Simulation summary

gas-phase reaction Si(NHtBu)(NMe2)3 → Si(NH2)(NMe2)3 + Me2C=CH2
functional: ωB97M-V//PBE0-D3(BJ)
remark: not checked against measurements
ΔH‡_298K for a single step: 292.8 kJ mol⁻¹
one-step free-energy barrier, ΔG‡, at T = 298 K and p = 1 bar: 292 kJ mol⁻¹
one-step free-energy barrier, ΔG‡, at T = 500 K and p = 1 bar: 293 kJ mol⁻¹
one-step free-energy barrier, ΔG‡, at T = 700 K and p = 1 bar: 293 kJ mol⁻¹